[ωB97X-D3(BJ) (ωB97X-V for some structures)] the gas-phase oxidative addition Ru(cymene) + H2S → RuH(cymene)(SH), cymene: p-cymene: ΔS_act at 298 K and 1 bar (triplet PES, separated reactants as reference) = -143.1 J/(mol K), ΔZPE‡ relative to separated reactants (triplet path) = 6.0 kJ/mol
[ωB97X-D3(BJ)] protonolysis reaction MoF₅(g) + N₂H₄(g) → Mo(NH₂NH)F₄(g) + HF(g): entropy change from separated reactants to the transition state on the doublet potential energy surface at 298 K and 1 bar = -189.8 J/(mol K), zero-point energy of the doublet transition state relative to the separated reactants = -1.2 kJ/mol
[ωB97X-D3(BJ)] insertion reaction SiH(CH₃)₃ + SiF₂ → CH₃SiH(CH₃)SiF₂CH₃ in the gas phase: ΔS‡(298 K, 1 bar) relative to separated reactants on the singlet surface = -172.3 J/(mol K), ZPE correction to the singlet barrier height measured from the isolated reactants = 5.1 kJ/mol
[ωB97X-D3(BJ)] the gas-phase ligand exchange Sb(N(CH3)2)3 + BH3 → SbH(N(CH3)2)2 + BH2N(CH3)2: ΔS‡(298 K, 1 bar) relative to separated reactants on the singlet surface = -159.2 J/(mol K), ZPE correction to the singlet barrier height measured from the isolated reactants = 13.2 kJ/mol